DFT results

BeGaNS (P3m1); r²SCAN; computed electronic band gap: 1.0 eV
SScSe (P1̄); HSE; computed electronic band gap: 1.9 eV